Simulation summary

In-Ga-Zn oxide (amorphous, 3:1:1 metal atomic ratio), Zn atom (bonded to 4 O; 2.15 Å from the defect) at an O vacancy (charge +2; the missing O was bonded to 2 In and 2 Zn; nearest metals Zn at 2.1 Å, In at 2.2 Å, In at 2.4 Å, Zn at 3.1 Å and In at 3.8 Å) by LAK on r2SCAN geometries (remark: such values missed their lab check; a learned potential made the glass) -> ⁶⁷Zn quadrupolar coupling constant C_Q 27.1 MHz
Pt cluster with 6 atoms on Rh(111), unreacted with the surface by RPBE (remark: the same calculation in r2SCAN+rVV10 missed its lab check; a larger cell may hold a lower, longer shape) -> E(heaped or upright) − E(flat-lying) 1.11 eV
reaction Al(CH3)3* → Al(CH3)2* + CH3* on Al/Ni-terminated NiAl(110) precovered with 2.4 dmap per nm², 1.64 nm² cell, dmap: 1-dimethylamino-2-propoxide by harmonic transition-state theory on RPBE//rev-vdW-DF2 (remark: the layer has a lower arrangement that the search missed; the saddle has no imaginary mode on a rigid slab; any barrier to entering the layer is left out) -> log10 of the unblocked reaction probability per gas-surface encounter at 300 °C (no blocking by the layer) -18.5
alpha-Al2O3 (R-3c), Cl on O's site next to Ga on Al's site, in its lowest form at each charge by hybrid DFT (HSE06) (remark: not checked against measurements) -> relaxation volume of the defect with charge +1, electron chemical potential at the VBM 14.2 Å3, V_rel (q = +1, EF = CBM) 22.4 Å3, biaxial strain coefficient of the formation energy ((001) plane, tensile strain positive) in charge state +1, Fermi energy at the valence-band maximum -275 meV/%, dE_f/dε for uniaxial stress ∥ [100] (ε > 0 in tension, q = +1, EF = E_VBM, min. over orientations) -114 meV/%, maximum strain derivative of the defect formation energy over orientations, uniaxial tension along [100], charge state +1, Fermi level at the VBM -86 meV/%
In-Ga-Zn oxide (amorphous, 1:3:6 metal atomic ratio), O atom (bonded to 1 Ga and 2 Zn; 2.85 Å from the defect) at interstitial H (charge +1; as a hydroxyl; nearest metals Zn at 2.5 Å, Zn at 2.5 Å, Zn at 2.6 Å, Ga at 3.1 Å and In at 3.6 Å) by DFT (r2SCAN) (remark: not checked against measurements; a learned potential made the glass; includes a lasting rearrangement of the glass; without the cell's charged background, about 0.2 eV higher per unit of positive charge; with the core hole its sign may differ) -> initial-state O 1s core-level binding energy shift relative to the O average in the defect-free film 0.23 eV, initial-state O 1s core-level binding energy shift relative to the same atom in the defect-free structure 0.06 eV
P42/nmc Hf₀.₅Zr₀.₅O₂ containing 12.5 cation% La, 6.25 cation% Ti and compensating vacancies on 3.12% of O sites, fully relaxed Hf₁₃Zr₁₃La₄Ti₂O₆₂ supercell, one special quasi-random structure by r2SCAN+rVV10 (remark: the tetragonal cell is distorted, and is tetragonal only on average) -> average dynamical charge of La, Born (transverse) 4.24 e, average dynamical charge of Hf, Born (transverse) 5.22 e, average dynamical charge of Zr, Born (transverse) 5.38 e, average dynamical charge of Ti, Born (transverse) 5.12 e, average dynamical charge of O, Born (transverse) -2.66 e
a bilayer of GaSe-type GaInS2 (S-Ga-In-S from the bottom) on ZrS2 in AbC BaaB stacking, sites lettered from the bottom, anions in capitals, strained to a common lattice by r2SCAN+rVV10 (remark: not checked against measurements) -> valence band edge Ev relative to the upper vacuum level (at fractional position 0.21 along the line from Γ to K) -6.777 eV, proportion of the valence-band-edge state localised in layer 1 from the bottom 12 %, proportion of the valence-band-edge state localised in layer 2 from the bottom 88 %, M-valley conduction band edge Ec relative to the vacuum level on the upper side -5.710 eV, projected weight of the lowest-energy conduction band state on layer 1 from the bottom 99 %, projected weight of the lowest-energy conduction band state on layer 2 from the bottom 1 %
In-Ga-Zn oxide (amorphous, 5:1:3 metal atomic ratio), O atom (bonded to 1 Ga and 3 Zn; 3.14 Å from the defect) at an O vacancy (charge +2; the missing O was bonded to 1 In, 1 Ga and 1 Zn; nearest metals Ga at 1.8 Å, Zn at 2.1 Å, In at 2.4 Å, Zn at 3.3 Å and In at 3.4 Å) by DFT (r2SCAN) (remark: such values missed their lab check; a learned potential made the glass) -> ¹⁷O QCC (C_Q) -3.53 MHz, electric-field-gradient (EFG) asymmetry η 0.58
a shorted capacitor of wurtzite Al0.67Sc0.33N (0001) between Mo(110) electrodes, 8 cation planes thick, ordered alloy with zigzag chains of the rarer cation, bcc Mo strained to fit the film, single domain, with Y in place of all the outermost cations at its top interface, polarized away from the top interface by r2SCAN+rVV10 (remark: not checked against measurements) -> out-of-plane strain at the film centre with respect to bulk constrained to the same in-plane lattice 1.0 %, average out-of-plane polar cation–anion displacement in the bulk 0.50 Å
a Si vacancy with added H near the interface of HfO2/SiO2 on Si(001), 3.0 Å into the Si from interface 1, the upper (001) face of Si against SiO2 by hybrid DFT (HSE06) (remark: one site in one model; this method missed its lab check) -> isotropic Si-29 hyperfine coupling constant of the atom with the largest spin density, charge state -2 -520.5 MHz
amorphous InGaZnO₄ with one O atom replaced by Cl, O site originally coordinated by Ga (1.83 Å) and two Zn (1.93, 1.96 Å), EF at the CBM, referenced to ½Cl₂ and ½O₂ by HSE06 (relaxed in HSE06) (remark: a learned potential made the glass; not checked against measurements; one site in one model; includes a lasting rearrangement of the glass) -> E_form, charge state +1 0.23 eV
2H-WSe₂ (space group P63/mmc) with Re replacing 2% of the W atoms (3.2×10²⁰ cm⁻³), bulk layered material, dopants in the neutral charge state, periodically repeated, pristine-host r2SCAN+rVV10 cell, C2v (mm2) point symmetry at the dopant site, without SOC by LAK on r2SCAN+rVV10 geometries (remark: not checked against measurements; another form is close in energy, and other methods may prefer it) -> theoretical mean energy of the in-gap dopant band (majority spin, VBM = 0) 0.73 eV, theoretical lower edge of the majority-spin in-gap impurity band relative to the VBM 0.69 eV, theoretical upper edge of the majority-spin impurity band in the gap, measured from the valence band maximum 0.75 eV, occupancy of the majority-spin in-gap impurity band 100 %, Re character of the majority-spin in-gap impurity band 30 %, contribution of the atoms neighboring Re to the majority-spin in-gap impurity band 13 %
β-Si₃N₄(0001) functionalized with NH₂ at 6.0/nm² and NH at 6.0/nm², loss peak (mostly the scissor of NH2 bonded to Si) in the infrared difference spectrum (after less before, reacting groups only, field normal to the surface, 20 cm-1 line width) of the step N-HfCl3* + NH3 → N-HfCl2(NH2)* + HCl (earlier: HfCl4 binds at N-H and loses Cl as HCl), 1.5 nm² surface cell by r2SCAN+rVV10 (remark: such values missed their lab check in r2SCAN+rVV10; the product may have lower forms) -> ν̃_harm 1554 cm^-1
rock-salt PbSe (Fm-3m), Sn substitutional on Se, under the most favourable growth conditions for the dopant, Δμ_Sn = 0 eV and Δμ_Se = -1.33 eV relative to the elemental phases by r2SCAN+rVV10 with HSE06 band edges (remark: not checked against measurements) -> energy of formation for net charge +4 with the electron chemical potential at the VBM 0.64 eV, energy of formation for net charge +2 with the electron chemical potential at the VBM 1.57 eV, energy of formation for net charge +1 with the electron chemical potential at the VBM 1.84 eV, energy of formation for net charge 0 with the electron chemical potential at the VBM 1.74 eV
a free-standing (100) film of 6 cation layers cut from body-centred tetragonal (P42/mnm) ZnO, indexed on a 5.5 × 5.5 × 3.3 Å cell, 2×1 cell, with 2 HF taken up on each face per 36 Å² cell by one-shot HSE06 on r2SCAN+rVV10 orbitals and geometries (remark: not checked against measurements; sensitive to the arrangement of H; the k-mesh can miss a band edge) -> χ (bulk CBM, two-surface average) 5.58 eV
In-Ga-Zn oxide (amorphous, 2:1:3 metal atomic ratio), Zn atom (bonded to 4 O; 2.87 Å from the defect) at an O vacancy holding two H (charge +2; as one H on metal and a hydroxyl; the missing O was bonded to 3 In and 1 Zn; nearest metals In at 2.0 Å, Zn at 2.3 Å, In at 2.4 Å, In at 2.8 Å and Zn at 2.8 Å) by HSE06 on r2SCAN geometries (remark: such values missed their lab check; a learned potential made the glass; the sign means little, as η is near 1) -> ⁶⁷Zn quadrupolar coupling constant C_Q -23.0 MHz
clean Mo(110), surface Mo atom (bonded to 10 Mo, and to O of the adsorbate; 0.1 Å above the adsorbate-free surface's top heavy atom; one of 2 alike) beside intact adsorbed SO2, coverage = 0.89/nm2 by r2SCAN on r2SCAN+rVV10 geometries (remark: at best metastable, as a reacted form is lower) -> atoms-in-molecules (AIM) charge on Mo in the ground state 0.29 e, final-state Bader charge of Mo, including the core-hole charge -0.15 e
pristine monoclinic ZrO₂(-111), surface Zr atom (bonded to 6 O, and to F of the adsorbate; 1.1 Å below the adsorbate-free surface's top heavy atom; one of 3 alike) beside intact adsorbed WF6, coverage = 0.75/nm2 by PBEsol ΔSCF on r2SCAN+rVV10 geometries (remark: its lab check passed, but had no case like this; its calibration, in a metal, may not carry over; at best metastable, as a reacted form is lower; less sure for a transition metal in a compound) -> binding energy Eb of the zirconium 3d5/2 level with respect to the vacuum level of the surface without adsorbates (calibrated to one measured line) 186.62 eV
a Si vacancy near the interface of HfO2 on Si(001), 3.0 Å into the Si from interface 2, the lower (001) face of Si against HfO2, at a site bonded to 4 Si by hybrid DFT (HSE06) (remark: one site in one model) -> total spin magnetization in charge state +1 1 Bohr magnetons, shortest Si···Si separation across the vacancy, charge state +1 2.59 Å, largest atomic Hirshfeld spin population, on Si, charge state +1 0.48 Bohr magnetons
wurtzite GaN, vacancy–Zn complex (V(Ga)–Zn(Ga)), charge -1, spin 3/2, about C1 symmetry, nucleus: N with 3 Ga at 1.93 Å, 3.54 Å from the atom with the most spin by r2SCAN on HSE06 geometries (remark: in a test radical the isotropic part was over 25% off the all-electron value) -> isotropic hyperfine parameter A_iso of ¹⁴N 18.8 MHz, dipolar hyperfine coupling T of ¹⁴N (A∥ = A_iso + 2T) 11.5 MHz
Cu (Fm-3m), Ni_Cu-H_i pair, 108-site supercell, pair separation 3.99 Å, 1 common host neighbor, H coordinated by 6 Cu by DFT (r2SCAN) -> relaxation volume difference ΔΩ_rel (pair minus sum of isolated defects) 0.1 Å3, max. displacement of a matrix atom 0.05 Å, Bader charge on Ni -0.06 e, minimum Ni-Cu distance 2.49 Å, displacement of Ni from the ideal lattice site 0.00 Å, Bader charge on H -0.28 e
normal spinel Al₂MgO₄, Pt interstitial, at the chemical-potential limit giving the lowest formation energy, Δμ(Pt) = 0 eV (elemental reference) by r2SCAN with HSE06 band edges (remark: a lower state may be missing; an unsure finite-size correction; not checked against measurements) -> energy of formation for net charge +5 with the electron chemical potential at the VBM -2.13 eV, energy of formation for net charge +3 with the electron chemical potential at the VBM -0.47 eV
Pca2₁ ZrO₂ with Ca on 6.25% and Mo on 6.25% of the cation sites, fully relaxed Zr₂₈Ca₂Mo₂O₆₄ supercell, one special quasi-random structure by DFT (LDA) (remark: not checked against measurements; uncertain, as one strain is very soft) -> Hill bulk modulus, BH 206 GPa, shear modulus (Voigt–Reuss–Hill average) 100 GPa
OH/H-terminated Si(100)-(2×1) (one of each per dimer, all OH on the same side of the dimer row), surface Si atom (bonded to H and 2 Si, and to C of the adsorbate; 1.4 Å below the adsorbate-free surface's top heavy atom) beside reacted NiCp2 (inserted into a surface Si-Si bond), coverage = 0.85/nm2 by r2SCAN ΔSCF on r2SCAN+rVV10 geometries (remark: its lab check passed, but had no case like this; the surface is metastable, as it has a lower form; other products may be lower) -> binding energy Eb of the silicon 2p3/2 level with respect to the vacuum level of the surface without adsorbates (calibrated to one measured line) 103.91 eV, Si 2p3/2 binding energy shift relative to the substrate peak 0.34 eV, Si 2p3/2 CLS in the initial-state approximation, relative to the substrate peak -0.07 eV, final-state (screening) contribution to the Si 2p3/2 binding energy shift from the substrate line 0.41 eV